Calculated properties

gaseous YOF, name: fluorooxoyttrium
functional: binary-encounter-Bethe (BEB) theory on Hartree-Fock orbitals with an ωB97M-V threshold
remark: not checked against measurements; Hartree-Fock's electronic state may differ from DFT's
electron-impact total ionization cross section (TICS) at 10 eV: 0.345 Å²
electron-impact total ionization cross section (TICS) at 12 eV: 1.08 Å²
electron-impact total ionization cross section (TICS) at 15 eV: 2.05 Å²
electron-impact total ionization cross section (TICS) at 20 eV: 3.64 Å²
electron-impact total ionization cross section (TICS) at 30 eV: 5.60 Å²
electron-impact total ionization cross section (TICS) at 50 eV: 7.39 Å²